[r2SCAN-L] ordered Ge₀.₂₅Si₀.₇₅ in P4̄m2, +0.8% uniaxial deformation along [100]: cell volume per atom = 20.8 Å^3/atom
[HSE12] La1 S4 Sc3 in Pm3̄m, (001)-plane biaxial strain: +0.75%: lowest zone-center optical phonon frequency (negative if imaginary) = 94.16 cm⁻¹
[r2SCAN] Mg1 O1 in P4₂/mnm: lowest zone-center optical phonon frequency (negative if imaginary) = 108.9 cm⁻¹, average κL at 300 K = 78.59 W/(m·K), lattice thermal conductivity perpendicular to the c axis at 300 K = 70.69 W/(m·K), c-axis κ_lat at 300 K = 94.37 W/(m·K), average lattice thermal conductivity of the isotopically pure crystal at 300 K = 85.58 W/(m·K) [measured: Mg1 O1 (Fm-3m): thermal conductivity = 42 W/(m K) (298 K), thermal conductivity = 38 W/(m K) (polycrystal, 311 K, spectroscopically pure), thermal conductivity = 36 W/(m K) (approximate value)]
[PBEsol] Ag2 Sc1 Sr1 in P4/mmm: average vF = 3.994 10⁵ m/s, polycrystalline shear modulus in the Voigt-Reuss-Hill approximation = 23.97 GPa, Young's modulus (Voigt–Reuss–Hill average) = 62.57 GPa, c11 = 74.54 GPa, c12 = 44.10 GPa, c13 = 37.92 GPa
[PBEsol+D3(BJ)] Al3 Ga2 In1 Sb6 in P3m1, under 4 GPa: cell volume per atom = 27.1 Å^3/atom
[PET-MAD-S 1.6 (machine-learned potential)] ordered Sn₀.₅Ge₀.₅As in I4̄2d (remark: doubtful: it relaxed to a cell whose proportions differ from the given one's by over 8%): lowest zone-center optical phonon frequency (negative if imaginary) = 25.43 cm⁻¹
[r2SCAN] Al2 As2 In1 Sb1 in Pm: cell volume per atom = 26.6 Å^3/atom
[SevenNet-l3i5 (machine-learned potential)] Rb2NaAlF6 in P-3m1: lowest zone-center optical phonon frequency (negative if imaginary) = 49.60 cm⁻¹
[HSE06] Hf2 Si1 in I4/mcm, (001)-plane biaxial strain: +2.4%: strain energy = 20.08 meV atom⁻¹, average in-plane stress (tensile positive) = 7.012 GPa
[rMS-RPBEl] Co1 Ir1 Rh2 in I4̄m2: average DOS within approximately ±0.2 eV of the Fermi level = 0.860 states/eV per atom, average vF = 4.111 10⁵ m/s, spin polarization around the Fermi energy = -13.05 %, maximum atom-resolved spin moment = 1.990 μ_B
[TASK] Al4 As2 N1 Sb1 in I4̄ (remark: doubtful): directional harmonic mean hole mass ⟨1/mh*⟩⁻¹ = 0.373 m_0
[PET-OMat-S (machine-learned potential)] MgScCo3Ni in R3m: polycrystalline shear modulus in the Voigt-Reuss-Hill approximation = 58.64 GPa, Young's modulus (Voigt–Reuss–Hill average) = 152.0 GPa, maximum phonon frequency at Γ (simulation cell) = 327.1 cm⁻¹, mixing enthalpy with respect to F4̄3m MgScNi₄ and F4̄3m MgScCo₄ = 1.567 meV atom⁻¹, Poisson's ratio (Hill) = 0.296, longitudinal wave velocity of the polycrystalline aggregate = 5.678 km s⁻¹
[r2SCAN] Cs1 Sc1 Se1 Te1 in R3m: ΔHf = -1.65 eV per atom
[HSE06] Al1 Co1 Li1 V1 in F4̄3m, (001)-plane biaxial strain: +2.4%: computed VBM–CBM gap = 0.80 eV
[AM05] Al1 Mg1 in Pm3̄m: cell volume per atom = 19.0 Å^3/atom
[PET-OMat-S (machine-learned potential)] Cd1 Ga2 Se4 in P4̄2m, same cell size and shape as MgGa₂Se₄: lowest zone-center optical phonon frequency (negative if imaginary) = 57.95 cm⁻¹
[r2SCAN] Hf2 Nb1 Rh6 Zn3 in Immm, -0.75% uniaxial deformation along [010] (remark: without LO-TO splitting): highest Γ-point phonon frequency = 224 cm⁻¹
[PBEsol] As6 Ga5 In1 in P31m, -3% uniaxial deformation along [112̄0]: cell volume per atom = 23.1 Å^3/atom
[r2SCAN+rVV10] TiSnO in P3m1: bulk modulus K = 51 GPa
[HSE06+D3(BJ)] HfZrTiSe6 in P312, at 2 GPa (remark: doubtful: the gap is so narrow that the bands may be crossed or inverted): computed VBM–CBM gap = 0.09 eV
[MACE-MPA-0 (machine-learned potential)] As2 Ba1 Be2 in I4/mmm: c44 = 33.69 GPa, Poisson's ratio (Hill) = 0.300, longitudinal wave velocity of the polycrystalline aggregate = 4.793 km s⁻¹, transverse sound velocity vt of the polycrystalline aggregate = 2.564 km s⁻¹, Debye temperature from elastic constants = 312.1 K
[r2SCAN] Ag1 Se2 Y1 in C2/m, (010)-plane biaxial strain: -0.5%: cell volume per atom = 26.1 Å^3/atom
[MN12-SX] ordered Ga₀.₅Al₀.₅N in Pmmn, (100)-plane biaxial strain: -2%: computed VBM–CBM gap = 4.10 eV
[r2SCAN+SOC] L12 Fe₃Pt, (111)-plane biaxial strain: -3%: magnetization M = 2.30 μB/atom [measured: unstrained Fe3Pt (Cu3Au (L1_2) type, ordered, Pm-3m): saturation moment per atom = 2.2 μB (extrapolated to 0 K, magnetization)]
[PET-OMat-S (machine-learned potential)] rock-salt TaC, (110)-plane biaxial strain: +0.8%: strain energy = 2.571 meV atom⁻¹, average in-plane stress (tensile positive) = 4.500 GPa
[rVV10] SrGe2Br6 in C2/m: ΔHf = -1.37 eV per atom
[HSE06] Nb2 Pd1 Si2 in Immm, +1.5% uniaxial deformation along [100]: average DOS within approximately ±0.2 eV of the Fermi level = 0.217 states/eV per atom, strain energy = 2.528 meV atom⁻¹, uniaxial tensile stress (negative in compression) = 3.589 GPa
[HSE06] Al1 Cu2 La1 in R3̄m: bulk modulus K = 70 GPa
[r2SCAN] Pt2Ag2Zn in I4/mmm: average DOS within approximately ±0.2 eV of the Fermi level = 0.282 states/eV per atom
[HSE06] ordered CdS₀.₂₅Se₀.₂₅Te₀.₅ in R3m, under 3 GPa: computed VBM–CBM gap = 0.00 eV
[LDA] Ge6 Ta1 W2 in C222: average DOS within approximately ±0.2 eV of the Fermi level = 0.369 states/eV per atom
[LDA] Ga1 Mg2 Ti1 in P4/mmm: ΔHf = -0.13 eV per atom